amorphous InGaZnO4 of low density (5.53 g/cm³), Zn atom (neighbours O at 1.95 and 2.02 Å; H at 1.75 Å; nearest metal In at 2.54 Å; 1.55 Å from the defect) at an O vacancy holding one H (charge -1; as H on metal; the missing O was bonded to 2 In, 1 Ga and 1 Zn; nearest metals Zn at 1.6 Å, In at 2.0 Å, In at 2.7 Å, Ga at 3.3 Å and Zn at 3.4 Å) / HSE06 on r2SCAN geometries (remark: such values missed their lab check; a learned potential made the glass; metals trap two of the electrons, and in HSE06 such forms are almost never as stable as charge +1; includes a lasting rearrangement of the glass) / ⁶⁷Zn quadrupolar coupling constant C_Q: 37.8 MHz / EFG asymmetry parameter η: 0.28